Computed values

Q: What does revPBE give for an atomically thin sheet of magnesium chloride (MgCl2)?
A: The theoretical smallest direct gap is 6.298 eV.

Measurements on unstrained CrTe (P63/mmc) find a saturation moment per atom of 1.2 μB (extrapolated to 0 K).
Task: estimate the r2SCAN result for NiAs-type chromium monotelluride (space group P63/mmc) ((0001) biaxial strain, ε = -3%).
Answer: magnetization M 1.89 μB/atom